Calculated properties

low-density a-InGaZnO₄ model with ρ = 5.53 g·cm⁻³, Ga atom (bonded to 4 O; 3.40 Å from the defect) at interstitial H (charge -1; as H on metal; nearest metals In at 1.8 Å, In at 2.0 Å, In at 3.3 Å, Zn at 3.4 Å and Ga at 3.4 Å) | LAK on r2SCAN geometries (remark: such values missed their lab check; a learned potential made the glass; usually not the lowest form at this charge) | gallium-71 quadrupolar coupling C_Q: -23.6 MHz